According to r²SCAN, a copper interstitial defect in diamond cubic Si in No. 227 (zero net charge, N↑ − N↓ = 1) has a nearest-neighbor Cu–Si distance (4 Si atoms) of 2.42 angstrom and a 5th to 10th shortest Cu–Si interatomic distance of 2.73 angstrom.